First-principles data

Task: estimate the r2SCAN result for a (11-20)-oriented surface of hexagonal NbS (P-6m2, #187) (4.9 Å slab).
Answer: theoretical bandgap 0.0 eV

Task: estimate the PBE result for tetragonal ReCrO6 (P4/mmm, #123) (remark: doubtful).
Answer: density of electronic states g(E) within roughly 0.4 eV on either side of the Fermi level 0.296 states/eV per atom